DFT results

[r2SCAN+rVV10 with HSE06 band edges] monolayer WSSe (S side down) on Pt3Sn(111) (remark: this method failed a lab check: a barrier's change between two contacts, against spectra): Φ_Bn = 0.819 eV, Φ_Bp = 1.11 eV
[r2SCAN+rVV10] monolayer SnSe2 on W(110) (remark: the sheet didn't stay whole): unrelaxed work of adhesion = 6.27 J/m^2, interfacial separation d_int = 1.93 angstrom, work function Φ of the contact = 5.02 eV, sheet-induced vacuum level shift = 0.411 eV
[r2SCAN+rVV10] film of Zr(101̄1) (P6₃/mmc) on V(110) (Im3̄m): work of separation W_sep = 4.04 J/m^2, minimum atom–atom distance between film and substrate = 2.57 angstrom, contact potential across the interface = -1.08 eV
[r2SCAN+rVV10 with HSE06 band edges] AlGaAs₂(100) (P4̄m2) [zincblende (110)] with a Nb₄AlC₃(0001) (P6₃/mmc) overlayer (remark: this method failed a lab check: a barrier's change between two metals on one substrate): Φ_Bn = 0.581 eV, Φ_Bp = 1.17 eV